Ti4Si2CN [P-3m1] / r2SCAN / elastic constant C33: 361.0 GPa / elastic constant C44: 159.3 GPa / ν_H: 0.215 / isotropic aggregate V_P: 8.838 km s⁻¹ / polycrystalline transverse sound velocity: 5.326 km s⁻¹ / Debye characteristic temperature from elastic data: 754.5 K
tetragonal Ca-Hf-Pt compound CaHf2Pt2 [I4/mmm] / HSE06 / elastic constant C33: 150.1 GPa / elastic constant C44: 34.24 GPa / ν_H: 0.338 / isotropic aggregate V_P: 3.882 km s⁻¹ / polycrystalline transverse sound velocity: 1.922 km s⁻¹ / Debye characteristic temperature from elastic data: 226.8 K
trigonal hafnium carbide Hf6C [P-31m] / PBEsol / elastic constant C33: 221.9 GPa / elastic constant C44: 68.56 GPa / ν_H: 0.262 / isotropic aggregate V_P: 4.093 km s⁻¹ / polycrystalline transverse sound velocity: 2.326 km s⁻¹ / Debye characteristic temperature from elastic data: 285.7 K
trigonal copper niobium arsenide Cu2NbAs2 [P-3m1] / PBEsol / elastic constant C33: 178.0 GPa / elastic constant C44: 52.92 GPa / ν_H: 0.374 / isotropic aggregate V_P: 4.945 km s⁻¹ / polycrystalline transverse sound velocity: 2.217 km s⁻¹ / Debye characteristic temperature from elastic data: 296.3 K
rhombohedral cadmium lead tin sulfide Cd2Pb2SnS5 [R3m] / r2SCAN / elastic constant C33: 97.46 GPa / elastic constant C44: 29.71 GPa / ν_H: 0.328 / isotropic aggregate V_P: 3.959 km s⁻¹ / polycrystalline transverse sound velocity: 2.005 km s⁻¹ / Debye characteristic temperature from elastic data: 233.3 K
hexagonal Zr4InC2S [P-6m2] / PBEsol / elastic constant C33: 266.1 GPa / elastic constant C44: 104.8 GPa / ν_H: 0.217 / isotropic aggregate V_P: 6.492 km s⁻¹ / polycrystalline transverse sound velocity: 3.901 km s⁻¹ / Debye characteristic temperature from elastic data: 504.9 K
rhombohedral sodium rubidium rhodium chloride Na2RbRhCl6 [R3] / PBEsol / elastic constant C33: 21.55 GPa / elastic constant C44: 5.06 GPa / ν_H: 0.302 / isotropic aggregate V_P: 2.870 km s⁻¹ / polycrystalline transverse sound velocity: 1.528 km s⁻¹ / Debye characteristic temperature from elastic data: 169.9 K
hexagonal lanthanum zinc silicide LaZnSi [P6_3/mmc] / PBEsol / elastic constant C33: 122.2 GPa / elastic constant C44: 63.77 GPa / ν_H: 0.207 / isotropic aggregate V_P: 5.293 km s⁻¹ / polycrystalline transverse sound velocity: 3.217 km s⁻¹ / Debye characteristic temperature from elastic data: 379.2 K
trigonal ZrPt2S2Te4 [P3m1] / rVV10 / elastic constant C33: 44.20 GPa / elastic constant C44: 22.28 GPa / ν_H: 0.257
trigonal ordered Ta0.5Nb1.5CSb [P3m1] / PBEsol / elastic constant C33: 291.3 GPa / elastic constant C44: 121.5 GPa / ν_H: 0.306 / isotropic aggregate V_P: 5.598 km s⁻¹ / polycrystalline transverse sound velocity: 2.958 km s⁻¹ / Debye characteristic temperature from elastic data: 394.8 K
rhombohedral ordered Mg0.75Zn0.25S0.25Te0.75 [R3m] / HSE06 / elastic constant C33: 72.32 GPa / elastic constant C44: 14.98 GPa / ν_H: 0.329 / isotropic aggregate V_P: 4.132 km s⁻¹ / polycrystalline transverse sound velocity: 2.087 km s⁻¹ / Debye characteristic temperature from elastic data: 225.2 K
tetragonal Sr-Ag-Zn compound SrAg5Zn [I-4m2] / PBEsol / elastic constant C33: 145.9 GPa / elastic constant C44: 20.40 GPa / ν_H: 0.388
rhombohedral Ga4B3As7 [R3m] / PBEsol / elastic constant C33: 212.1 GPa / elastic constant C44: 53.16 GPa / ν_H: 0.228 / H_V (empirical estimate): 8.784 GPa / isotropic aggregate V_P: 5.566 km s⁻¹ / polycrystalline transverse sound velocity: 3.305 km s⁻¹
rhombohedral Sn3SSe5 [R3] / rVV10 / elastic constant C33: 32.69 GPa / elastic constant C44: 9.07 GPa / ν_H: 0.288
trigonal PbAl2Si2O8 [P-3] / PBEsol / elastic constant C33: 136.0 GPa / elastic constant C44: 31.73 GPa / ν_H: 0.324 / isotropic aggregate V_P: 6.088 km s⁻¹ / polycrystalline transverse sound velocity: 3.109 km s⁻¹ / Debye characteristic temperature from elastic data: 431.8 K
trigonal yttrium hafnium nitride YHf2N3 [P-3m1] / PBEsol / elastic constant C33: 437.3 GPa / elastic constant C44: 188.8 GPa / intraband plasma frequency ω_p (isotropic average): 6.848 eV / basal-plane Drude plasma energy ħω_p: 6.904 eV / unscreened plasma frequency along c: 6.736 eV / product of resistivity and electron mean free path, averaged over directions: 10.12 10⁻¹⁶ Ω m²
WAu4 [R-3m] / PBEsol / elastic constant C33: 273.4 GPa / elastic constant C44: 31.95 GPa / ν_H: 0.440 / isotropic aggregate V_P: 3.477 km s⁻¹ / polycrystalline transverse sound velocity: 1.143 km s⁻¹ / Debye characteristic temperature from elastic data: 151.6 K
LuIn3GaN5 [R3m] / PBEsol / elastic constant C33: 259.5 GPa / elastic constant C44: 35.97 GPa / ν_H: 0.340 / isotropic aggregate V_P: 5.278 km s⁻¹ / polycrystalline transverse sound velocity: 2.596 km s⁻¹ / Debye characteristic temperature from elastic data: 353.2 K
hexagonal Ti3C2As [P6_3/mmc] / PBEsol / elastic constant C33: 317.7 GPa / elastic constant C44: 164.4 GPa / ν_H: 0.291 / isotropic aggregate V_P: 7.671 km s⁻¹ / polycrystalline transverse sound velocity: 4.163 km s⁻¹ / Debye characteristic temperature from elastic data: 606.0 K
tetragonal Ca4BiS2I [I4/mmm] / LDA / elastic constant C33: 103.6 GPa / elastic constant C44: 22.26 GPa / ν_H: 0.228 / isotropic aggregate V_P: 4.519 km s⁻¹ / polycrystalline transverse sound velocity: 2.682 km s⁻¹ / Debye characteristic temperature from elastic data: 295.0 K
tetragonal niobium zirconium tantalum silicide NbZrTa2Si2 [I4mm] / PBEsol / elastic constant C33: 372.7 GPa / elastic constant C44: 77.89 GPa / ν_H: 0.313
trigonal thallium iridium telluride TlIrTe2 [P-3m1] / HSE06 / elastic constant C33: 68.84 GPa / elastic constant C44: 21.38 GPa / ν_H: 0.291 / isotropic aggregate V_P: 3.046 km s⁻¹ / polycrystalline transverse sound velocity: 1.654 km s⁻¹ / Debye characteristic temperature from elastic data: 181.6 K
tetragonal W-Co-In compound WCo3In2 [P4/mmm] / PBEsol / elastic constant C33: 236.1 GPa / elastic constant C44: 105.0 GPa / ν_H: 0.315 / isotropic aggregate V_P: 4.922 km s⁻¹ / polycrystalline transverse sound velocity: 2.558 km s⁻¹ / Debye characteristic temperature from elastic data: 354.5 K
tetragonal Zr6CB5 [P4/mmm] / PBEsol / elastic constant C33: 399.8 GPa / elastic constant C44: 62.18 GPa / ν_H: 0.275 / isotropic aggregate V_P: 7.088 km s⁻¹ / polycrystalline transverse sound velocity: 3.949 km s⁻¹ / Debye characteristic temperature from elastic data: 542.4 K
tetragonal LuBiO2I2 [P4mm] / LDA / elastic constant C33: 33.60 GPa / elastic constant C44: 13.47 GPa / ν_H: 0.242
Ti2TaIr [P42/mmc] / PBEsol / elastic constant C33: 377.4 GPa / elastic constant C44: 58.98 GPa / ν_H: 0.353 / isotropic aggregate V_P: 4.927 km s⁻¹ / polycrystalline transverse sound velocity: 2.350 km s⁻¹ / Debye characteristic temperature from elastic data: 314.0 K
hexagonal scandium silicide Sc3Si5 [P-62m] / HSE06 / elastic constant C33: 190.3 GPa / elastic constant C44: 89.30 GPa / ν_H: 0.189 / isotropic aggregate V_P: 7.922 km s⁻¹ / polycrystalline transverse sound velocity: 4.905 km s⁻¹ / Debye characteristic temperature from elastic data: 631.0 K
tetragonal ruthenium titanium silicide Ru5TiSi4 [P4/mmm] / PBEsol / elastic constant C33: 489.5 GPa / elastic constant C44: 83.97 GPa / ν_H: 0.312 / isotropic aggregate V_P: 6.942 km s⁻¹ / polycrystalline transverse sound velocity: 3.628 km s⁻¹ / Debye characteristic temperature from elastic data: 518.1 K
hexagonal Nb-Ag-Au compound NbAgAu [P6_3/mmc] / HSE06 / elastic constant C33: 403.4 GPa / elastic constant C44: 40.24 GPa / ν_H: 0.317 / isotropic aggregate V_P: 4.516 km s⁻¹ / polycrystalline transverse sound velocity: 2.339 km s⁻¹ / Debye characteristic temperature from elastic data: 302.7 K
Mg4Pt2SnGe [P-6m2] / PBEsol / elastic constant C33: 168.6 GPa / elastic constant C44: 40.14 GPa / ν_H: 0.294 / isotropic aggregate V_P: 4.511 km s⁻¹ / polycrystalline transverse sound velocity: 2.437 km s⁻¹ / Debye characteristic temperature from elastic data: 306.1 K
trigonal Al3N2P [P3m1] / PBEsol / elastic constant C33: 259.9 GPa / elastic constant C44: 57.53 GPa / ν_H: 0.293 / H_V (empirical estimate): 10.03 GPa / isotropic aggregate V_P: 8.805 km s⁻¹ / polycrystalline transverse sound velocity: 4.766 km s⁻¹
MgHfO3 [R3c] / r2SCAN / elastic constant C33: 282.7 GPa / elastic constant C44: 106.6 GPa / ν_H: 0.261 / isotropic aggregate V_P: 6.511 km s⁻¹ / polycrystalline transverse sound velocity: 3.704 km s⁻¹ / Debye characteristic temperature from elastic data: 547.1 K